At the r2SCAN level, 3C-SiC (F-43m) with Be on 3.12% of the Si sites (1.5×10²¹ cm⁻³) (periodic array of neutral dopants, at the undoped r2SCAN lattice, site symmetry 3m) (remark: not checked against measurements; another form is close in energy, and other methods may prefer it) shows an average relative change in lattice parameter for an unconstrained cell of -0.016 %, a fractional lattice constant change divided by dopant number density of -0.11 Å3 and a computed band gap change due to dopant-induced lattice strain alone of 0.000 eV.
At the HSE06 on r²SCAN geometries level, an In atom (bonded to 6 O; 2.74 Å from the defect) at interstitial H (charge +1; as a hydroxyl; nearest metals In at 2.7 Å, In at 2.7 Å, In at 2.7 Å, In at 3.2 Å and In at 3.2 Å) in amorphous In-Ga-Zn-O (In:Ga:Zn = 10:1:1) (remark: such values missed their lab check, which had only other elements; a learned potential made the glass; the structure isn't a minimum in HSE06) shows a ¹¹⁵In C_Q of 319 MHz.
According to ωB97M-V//ωB97X-D3(BJ), the gas-phase dissociation BMe2(hfac)⁻ → BMe2 + hfac⁻ (hfac: hexafluoroacetylacetonato) (remark: not checked against measurements) has a dissociation energy (T = 0 K) of 3.94 eV.
According to optB88-vdW//rev-vdW-DF2, the reaction Ir(EtCp)(chd)* → Ir(EtCp)* + chd* on Ir(211) precovered with 7.7 CO per nm² (1.82 nm² cell, chd: 1,3-cyclohexadiene) (remark: the same calculation in rev-vdW-DF2 missed its lab check on clean surfaces' barriers; the barrier may be far too high, as the path may not begin at the reactant's lowest pose; the saddle has no imaginary mode on a rigid slab; the clean surface's value is doubtful) has a coverage-induced shift of the transition-state energy from its clean-surface value, both relative to the gas phase of 3.32 eV.
According to HSE06 on r²SCAN geometries, a Zn atom (bonded to 5 O; 3.00 Å from the defect) at interstitial H (charge +1; as a hydroxyl; nearest metals In at 2.4 Å, Zn at 2.4 Å, In at 2.7 Å, Zn at 2.7 Å and In at 2.7 Å) in amorphous In-Zn-O with In:Zn = 1:1 (remark: such values missed their lab check; a learned potential made the glass) has a zinc-67 quadrupolar coupling C_Q of -35.6 MHz.
At the PBEsol level, Co₁ on 3% biaxially strained (tensile) monolayer WS$_{2}$ (remark: the same calculation in r2SCAN+rVV10 missed its lab check on barriers) shows a minimum activation energy for surface diffusion by hopping of 0.875 eV.
At the r2SCAN level, Ti-doped GaAs (F-43m, 6.9×10²⁰ cm⁻³, 3.12% of Ga sites substituted) (periodic dopant array, charge state q = 0, cell fixed to the undoped r2SCAN lattice, local symmetry -42m, no SOC) (remark: not checked against measurements; another form is close in energy, and other methods may prefer it; other states lie between the host-like edges) shows a computed doping-induced change in the separation of the host-like conduction and valence band edges of 0.159 eV.
According to rev-vdW-DF2, SiHI$_{2}$ adsorbed on Si-terminated Mo$_{3}$Si(110) precovered with 8.9 Cl per nm² (A = 1.35 nm²) (remark: this method missed its lab check on clean surfaces; the surface itself rearranges; an adsorbed state may be short-lived) has a ΔΔE_ads vs. clean surface (positive = weaker binding) of 2.64 eV.
At the HSE06 ΔSCF on r²SCAN+rVV10 geometries level, a Zr atom (in C12H33N4Zr; bonded to 4 N, and to 2 O of the surface) of reacted Zr(NEtMe)4 (turned into C12H33N4Zr (with H from the slab, on Ga and O)) on amorphous InGaZnO$_{4}$ with a surface OH density of 6.9 nm⁻² (at a coverage of 0.43/nm²) (remark: not checked against measurements; one small patch, and a learned potential made the glass; the surface is metastable, as it has a lower form; other products may be lower; less sure for a transition metal in a compound) shows a core-level Zr 3d5/2 binding-energy shift (relative to Zr bonded to 4 N in gaseous Zr(NEtMe)4) of 0.23 eV.
At the PBE0-D3(BJ) on r²SCAN+rVV10 geometries level, the reaction Ge-S + HBr → Ge-Br + H-S of one molecule with one Ge-S bond in amorphous GeS2 (at one 2.21 Å bond picked for a low transition state, with the attacked Ge bonded to 4 S, and the leaving S to 2 Ge at an angle of 99° to the bond) (remark: a learned potential made the glass; the attacked bond doesn't fully break) shows a computed E$_{g}$(Γ) at the transition state of 3.26 eV and a computed Γ-point band gap of the product supercell of 3.06 eV.
According to optB88-vdW//rev-vdW-DF2, AlH(CH$_{2}$CHCH$_{2}$)* → AlH* + CH$_{2}$CHCH$_{2}$* on Al-terminated Ni$_{2}$Al$_{3}$(10$\bar{1}$1) (remark: the same calculation in rev-vdW-DF2 missed its lab check; the saddle has no imaginary mode on a rigid slab; the barrier may be too low, as DFT didn't follow the whole path; the barrier may be far too high, as the path may not begin at the reactant's lowest pose) has a transition-state energy relative to the adsorbed reactant of 0.68 eV.
At the r²SCAN+rVV10 level, the Wulff shape of polar orthorhombic (Pca21) Hf0.5Zr0.5O2 (polar axis c, with water at a chemical potential of -1.0 eV from a free molecule's energy at 0 K, built from the faces (001), (010), (011), (100), (101), (110), (111)) (remark: not checked against measurements) shows a percentage of surface area on (010) facets of 8 % and a percentage of surface area on (011) facets of 7 %.
According to r2SCAN, Y/P-codoped HfO$_{2}$ in the antipolar Pbca phase, 9.38 cation% Y and 9.38 cation% P (cell and ions relaxed to zero stress, single Hf$_{26}$Y$_{3}$P$_{3}$O$_{64}$ SQS cell) (remark: not checked against measurements) has an E − E$_{mono}$ of 64.5 meV per formula unit.
According to rev-vdW-DF2, subsurface interstitial F under the stepped Rh(211) surface (the most weakly bound atom of an adsorbed layer of 5.6 F atoms/nm² (4 per cell), with the others left on the surface, most stable site 2.15 to 4.3 Å deep) has a height of F relative to the top atomic plane of the clean surface of -3.46 Å, a closest fluorine–rhodium contact distance of 2.00 Å, a nearest-neighbor F–F distance between this atom and the rest of the layer of 5.13 Å and a net charge on fluorine (Bader partitioning) of -0.63 e.
At the r2SCAN level, Re migration by the vacancy mechanism in WSi2 (I4/mmm) (on W's site, paired with a vacancy of W) (remark: not checked against measurements; a structure wasn't relaxed in its final electronic state; an upper bound; activation energies built on it missed their lab check) shows a migration barrier within the (001) plane of 7.11 eV, an upper bound on the barrier to 3D long-range migration, E$_{m}$ of 9.73 eV and an energy of the highest solute–vacancy exchange transition state above the lowest-energy solute–vacancy pair of 6.72 eV.
According to harmonic transition-state theory on rev-vdW-DF2, the dissociation of adsorbed CH$_{3}$CH(CH$_{3}$)OH into adsorbed CH$_{3}$CH(CH$_{3}$)O and H on CO-precovered Ru(0001) (9.8 CO per nm²) (A = 1.02 nm²) (remark: this method missed its lab check on clean surfaces' barriers; the barrier may be too high, as the path starts above the reactants' lowest state; any barrier to entering the layer is left out; may be too fast, as any rise to the separated fragments isn't counted) has a log10 of the reactive sticking probability at 300 °C, assuming no blocking by the layer of -3.9.
According to RPBE on r²SCAN geometries, Os diffusion by exchange with a vacancy in titanium monosilicide (TiSi) (Pnma) (on the Ti site, paired with a V_Ti, axes b < c < a) (remark: not checked against measurements) has a vacancy–solute binding energy, positive for attraction of 0.50 eV.
At the PBE0-D3(BJ)/SMD//B3LYP-D4 level, the aqueous reaction SiF3-NHSi(OH)3 + F⁻ (Si–N cleavage, SiN_x cluster model) (3 added explicit waters, c(etchant) = 1 mol/L, along the associative path) (remark: this method missed its lab check; ωB97M-V's Si-N barriers are far below those from measured etch rates) shows a ΔG‡(25 °C, largest rise from reactants or any earlier minimum) of 44.2 kJ mol⁻¹ and a decadic logarithm of the Eyring–Polanyi rate per bond in s⁻¹ at 25 °C with etchant at 1 mol dm⁻³ of 5.0.
According to r²SCAN on HSE06 geometries, Co incorporated on the Sn sublattice in rutile stannic oxide (P4$_{2}$/mnm) (charge 0, spin 1/2, about D2h symmetry) has a total cobalt spin population of 0.90 electrons, a total oxygen spin population of 0.10 electrons and a total tin spin population of 0.00 electrons.
At the PBEsol on HSE06 geometries level, the complex formed by O incorporated on the N sublattice and Al incorporated on the B sublattice in h-boron nitride (at the measured lattice, charge 0, spin 1/2, about Cs symmetry, nucleus: N with 3 B at 1.45 to 1.51 Å and 1 Al at 2.26 Å, 1.51 Å from the atom with the most spin) shows a ¹⁴N Fermi contact hyperfine constant of 27.1 MHz, an axial part b of the ¹⁴N hyperfine interaction (A∥ = a$_{iso}$ + 2b) of 3.93 MHz, a ¹⁴N nuclear quadrupole coupling constant of 0.92 MHz and a ∫(ρ↑ − ρ↓) dV over the atom's Voronoi cell of 0.082 electrons.
At the RPBE//r²SCAN+rVV10 level, the reaction Cu* + 2 Cl* + H2O(g) → Cu vacancy + CuCl(OH)(g) + HCl(g) at a top Cu atom (originally bonded to 4 Cl) on CuCl$_{2}$ surface with (001) orientation (cell area 1.67 nm²) (remark: r2SCAN+rVV10 missed its lab check on which materials etch; a lower magnetic state may exist; its electronic state is in doubt) shows a ΔE$_{overall}$ per atom removed of 1.98 eV.
According to PBEsol, antisite disorder in Sc2Al (P63/mmc) (long-range order parameter 0.76, where 1 is ordered and 0 random) has a shortest Al–Al distance of 2.60 Å, a d$_{min}$(Al–Sc) of 2.74 Å and a shortest Sc–Sc distance of 2.80 Å.
According to r²SCAN+rVV10 on r²SCAN geometries, an excess In atom in non-crystalline CaMgSi$_{2}$O$_{6}$ (Fermi energy at midgap) (remark: not checked against measurements; a learned potential made the glass) has an equilibrium charge state of 1 e.
At the PBEsol on r²SCAN geometries level, an excess K atom in non-crystalline Ru$_{37}$Ta$_{37}$N$_{26}$ (geometry-optimized from the largest cavities, site average) (remark: the same calculation in r2SCAN missed its lab check; a learned potential made the glass; other atoms move most in some hops; single hops understate the barrier to diffusion) shows a lowest hopping barrier (single jump) of 2.46 eV and a solution energy at the easiest hop's saddle against bulk K of 5.00 eV.